XeF2 adsorbed on bare Pt(111), coverage 0.94 per nm², intact
functional: rev-vdW-DF2
remark: at best metastable, as a reacted form is lower in r2SCAN+rVV10
shortest bond from adsorbate F to surface Pt: 2.32 Å